We ran GW (G₀W₀@PBEsol) on LiZnP (F-43m) (-0.5% uniaxial strain along [001]) and found that its computed minimum direct band gap is 2.373 eV. We ran GW (G₀W₀@PBEsol) on wurtzite BeO and found that its computed minimum direct band gap is 10.47 eV. Experimentally, BeO (P63mc) has a band gap of 10.6 eV.